Simulation summary

Formula & Method & Remark & Defect segregation energy with respect to bulk NiSi (negative = bound) [eV] \\
\hline
F_i migration along the (110) twin boundary of MnP-structure NiSi & RPBE & not checked against measurements; some host atoms leave their sites in the lowest form & -0.85 \\